First-principles data

* monoclinic TiAlNb2C4 (C2/m): PBEsol K_0 274 GPa
* orthorhombic HRhS2 (Pmn2_1): rVV10 K_0 45 GPa
* tetragonal Rh2Cu5NiPd4 (I4mm): PET-OMat-S (machine-learned potential) K_0 163 GPa
* orthorhombic GaAlNP (Pmn2_1): PBEsol K_0 114 GPa